DFT results

C6H10N4O8S2Zn (P-1); r²SCAN and r²SCAN+rVV10; highest polar longitudinal frequency: 3638 cm-1